Within HISS, pyrochlore AlF3 is found to have a computed E_g (HISS) of 11.68 eV and an offset of the lowest direct gap above the band gap calculated with HISS of 0.42 eV. In the lab, AlF3 (R-3c) shows a band gap of 11.0 eV (approximate value).
Within HISS, cubic Ca3(BH4)3As [P-43m] is found to have a computed E_g (HISS) of 2.70 eV and an offset of the lowest direct gap above the band gap calculated with HISS of 0.00 eV.